At the r2SCAN level, AlCuIr2 in P4/mmm, #123 shows a crystallographic density D_x of 15.04 g/cm3, a mean NN distance of 2.573 angstrom, a lattice constant a of 4.203 angstrom, a unit-cell edge length c of 2.969 angstrom and an avg. NN distance at the Ir site (12 neighbors) of 2.706 angstrom.
According to r2SCAN, BiSrBO4 in C2/m, #12 has a crystallographic density D_x of 6.194 g/cm3, a mean NN distance of 1.734 angstrom, a length of lattice vector b of 5.114 angstrom, a unit-cell edge length c of 6.363 angstrom, a conventional-cell β of 107.3 deg and an avg. NN distance at the Sr site (9 neighbors) of 2.728 angstrom.
According to r2SCAN, zinc-blende ZnSe in F-43m (-2% biaxial strain in the (110) plane) has a crystallographic density D_x of 5.404 g/cm3, a mean NN distance of 2.426 angstrom, a smallest first-neighbour distance of selenium of 2.426 angstrom, a d_max from Se to its first coordination shell of 2.442 angstrom and a (110) out-of-plane strain of 1.613 %. Experiment gives unstrained ZnSe (F-43m) a density of 5.27 g/cm³ (300 K).
According to r2SCAN, Al2CaTe4 in I422, #97 has a crystallographic density D_x of 4.465 g/cm3, a mean NN distance of 2.749 angstrom, a lattice constant a of 8.191 angstrom, a unit-cell edge length c of 6.701 angstrom and an avg. NN distance at the Ca site (8 neighbors) of 3.456 angstrom.
According to r2SCAN+rVV10, ZrReS2Te2 in P3m1 has a crystallographic density D_x of 6.903 g/cm3, a mean NN distance of 2.588 angstrom, a lattice constant a of 3.583 angstrom, a unit-cell edge length c of 12.91 angstrom and an avg. NN distance at the Re site (6 neighbors) of 2.572 angstrom.
According to r2SCAN, Al3PSb2 in P3m1, #156 has a crystallographic density D_x of 3.740 g/cm3, a mean NN distance of 2.519 angstrom, a lattice constant a of 4.201 angstrom, a unit-cell edge length c of 10.33 angstrom and an avg. NN distance at the Al site (4 neighbors) of 2.579 angstrom.
At the r2SCAN level, GaAgCs2F6 in Fm-3m, #225 shows a crystallographic density D_x of 5.446 g/cm3, a mean NN distance of 2.210 angstrom, a lattice constant a of 8.793 angstrom and an average bond length from Cs to its 12 closest atoms of 3.122 angstrom.
At the PBEsol level, ordered Mg0.5Cd0.25Hg0.25Se in Pm, #6 shows a crystallographic density D_x of 5.005 g/cm3, a mean NN distance of 2.591 angstrom, a lattice constant a of 7.287 angstrom, a length of lattice vector b of 4.395 angstrom, a unit-cell edge length c of 7.324 angstrom and a conventional-cell β of 106.6 deg.
According to r2SCAN, Pd3O8 in R-3 has a crystallographic density D_x of 6.141 g/cm3, a mean NN distance of 1.644 angstrom, a lattice constant a of 6.705 angstrom, a unit-cell edge length c of 9.319 angstrom and an avg. NN distance at the Pd site (6 neighbors) of 2.093 angstrom.
At the r2SCAN level, Ga3In2N3As2 in R3m, #160 shows a crystallographic density D_x of 6.055 g/cm3, a mean NN distance of 2.126 angstrom, a lattice constant a of 3.620 angstrom, a unit-cell edge length c of 45.72 angstrom and an avg. NN distance at the N site (4 neighbors) of 2.127 angstrom.
According to r2SCAN+D3(BJ), Ga3In3Se2STe3 in P1, #1 has a crystallographic density D_x of 5.392 g/cm3, a mean NN distance of 2.529 angstrom, a lattice constant a of 6.788 angstrom, a length of lattice vector b of 6.796 angstrom, a unit-cell edge length c of 8.195 angstrom and an average bond length from Se to its 3 closest atoms of 2.616 angstrom.
According to r2SCAN, MnGa4 in Im-3m (+2% biaxial strain in the (001) plane) has a crystallographic density D_x of 6.232 g/cm3, a mean NN distance of 2.436 angstrom, a smallest first-neighbour distance of manganese of 2.436 angstrom, a d_max from Mn to its first coordination shell of 2.436 angstrom and a (001) out-of-plane strain of -1.149 %.
According to HSE06, PbCs2Cl4Br2 in I4/mmm, #139 has a crystallographic density D_x of 3.958 g/cm3, a mean NN distance of 2.863 angstrom, a lattice constant a of 7.819 angstrom, a unit-cell edge length c of 10.63 angstrom and an avg. NN distance at the Pb site (6 neighbors) of 2.589 angstrom.
At the r2SCAN level, TaLi3SSe3 in R3m, #160 shows a crystallographic density D_x of 3.256 g/cm3, a mean NN distance of 2.401 angstrom, a lattice constant a of 8.671 angstrom, a unit-cell edge length c of 11.06 angstrom and an avg. NN distance at the Li site (4 neighbors) of 2.603 angstrom.
According to PBEsol, Co2IrSi3 in P4/mmm, #123 has a crystallographic density D_x of 9.653 g/cm3, a mean NN distance of 2.413 angstrom, a lattice constant a of 2.804 angstrom and an avg. NN distance at the Ir site (14 neighbors) of 2.695 angstrom.
According to r2SCAN+D3(BJ), C5P4 in R3c has a crystallographic density D_x of 1.573 g/cm3, a mean NN distance of 1.509 angstrom, a lattice constant a of 9.955 angstrom, a unit-cell edge length c of 13.58 angstrom and an average P-site bond length (first coordination sphere) of 1.544 angstrom.
At the HSE06 level, In2MgGeN4 in I-42m, #121 shows a crystallographic density D_x of 5.877 g/cm3, a mean NN distance of 1.972 angstrom, a lattice constant a of 4.831 angstrom, a unit-cell edge length c of 9.264 angstrom and an avg. NN distance at the Ge site (4 neighbors) of 1.875 angstrom.
According to r2SCAN, Sr2ScAg3 in P4/mmm has a crystallographic density D_x of 5.831 g/cm3, a mean NN distance of 3.121 angstrom, a lattice constant a of 3.682 angstrom, a unit-cell edge length c of 11.42 angstrom and an avg. NN distance at the Sr site (14 neighbors) of 3.531 angstrom.
According to r2SCAN, RuMoV2 in Fm-3m, #225 has a crystallographic density D_x of 8.989 g/cm3, a mean NN distance of 2.617 angstrom, a lattice constant a of 6.045 angstrom and an avg. NN distance at the V site (8 neighbors) of 2.617 angstrom.
According to HSE06, AlGaPbS4 in P4/nbm, #125 has a crystallographic density D_x of 4.351 g/cm3, a mean NN distance of 2.386 angstrom, a lattice constant a of 7.437 angstrom, a unit-cell edge length c of 5.964 angstrom and an avg. NN distance at the Pb site (8 neighbors) of 3.138 angstrom.
According to r2SCAN, Al2SnO5 in Cmcm has a crystallographic density D_x of 4.794 g/cm3, a mean NN distance of 1.877 angstrom, a lattice constant a of 3.637 angstrom, a length of lattice vector b of 9.571 angstrom, a unit-cell edge length c of 10.06 angstrom and an avg. NN distance at the Sn site (6 neighbors) of 2.060 angstrom.
At the r2SCAN level, Zn2SrSiAs in I4mm, #107 shows a crystallographic density D_x of 5.258 g/cm3, a mean NN distance of 2.663 angstrom, a lattice constant a of 4.219 angstrom, a unit-cell edge length c of 11.40 angstrom and an avg. NN distance at the Zn site (4 neighbors) of 2.577 angstrom.
According to r2SCAN, ScSb2Se3SBr in Cm, #8 has a crystallographic density D_x of 4.920 g/cm3, a mean NN distance of 2.712 angstrom, a lattice constant a of 13.06 angstrom, a length of lattice vector b of 3.854 angstrom, a unit-cell edge length c of 9.804 angstrom and a conventional-cell β of 119.3 deg.
According to r2SCAN, AgCd5 in P-6m2, #187 has a crystallographic density D_x of 9.076 g/cm3, a mean NN distance of 2.981 angstrom, a lattice constant a of 3.133 angstrom and an avg. NN distance at the Cd site (12 neighbors) of 3.082 angstrom.
At the HSE06 level, InAlGaBP4 in Pm, #6 shows a crystallographic density D_x of 3.736 g/cm3, a mean NN distance of 2.203 angstrom, a lattice constant a of 6.598 angstrom, a length of lattice vector b of 3.754 angstrom, a unit-cell edge length c of 6.643 angstrom and a conventional-cell β of 110.7 deg.
According to PBEsol, CdGeIn4O8 in R3m, #160 has a crystallographic density D_x of 6.621 g/cm3, a mean NN distance of 2.081 angstrom, a lattice constant a of 6.566 angstrom, a unit-cell edge length c of 15.56 angstrom and an avg. NN distance at the Cd site (7 neighbors) of 2.722 angstrom.
At the HSE06 level, ordered Sr2AuAs0.5P0.5 in P2/m, #10 shows a crystallographic density D_x of 5.386 g/cm3, a mean NN distance of 3.118 angstrom, a lattice constant a of 7.719 angstrom, a length of lattice vector b of 4.568 angstrom, a unit-cell edge length c of 7.913 angstrom and a conventional-cell β of 110.0 deg.
According to r2SCAN, Be2KBO3F2 in R32, #155 has a crystallographic density D_x of 2.440 g/cm3, a mean NN distance of 1.589 angstrom, a lattice constant a of 4.426 angstrom, a unit-cell edge length c of 18.52 angstrom and an avg. NN distance at the K site (6 neighbors) of 2.742 angstrom. In the lab, it shows a density of 2.4 g/cm³ (single crystal) and a = 4.427, c = 18.744 Å.
At the r2SCAN+D3(BJ) level, ordered Hf0.5Zr0.5SeTe in P-3m1, #164 shows a crystallographic density D_x of 6.758 g/cm3, a mean NN distance of 2.785 angstrom, a lattice constant a of 3.864 angstrom, a unit-cell edge length c of 12.98 angstrom and an avg. NN distance at the Zr site (6 neighbors) of 2.708 angstrom.
According to HSE06, InFe2Nb in Fm-3m, #225 (under biaxial strain of +1% in the (110) plane) has a crystallographic density D_x of 9.363 g/cm3, a mean NN distance of 2.624 angstrom, a smallest first-neighbour distance of niobium of 2.623 angstrom, a d_max from Nb to its first coordination shell of 2.657 angstrom and a (110) out-of-plane strain of -0.593 %.
According to r2SCAN, AlGa2PN2 in Imm2, #44 has a crystallographic density D_x of 4.523 g/cm3, a mean NN distance of 2.025 angstrom, a lattice constant a of 3.402 angstrom, a length of lattice vector b of 3.423 angstrom, a unit-cell edge length c of 14.22 angstrom and an avg. NN distance at the N site (4 neighbors) of 1.994 angstrom.
At the PBEsol level, Pd8Mo3Nb in C2/m, #12 shows a crystallographic density D_x of 11.60 g/cm3, a mean NN distance of 2.712 angstrom, a lattice constant a of 9.115 angstrom, a length of lattice vector b of 8.206 angstrom, a unit-cell edge length c of 4.785 angstrom and a conventional-cell β of 99.59 deg.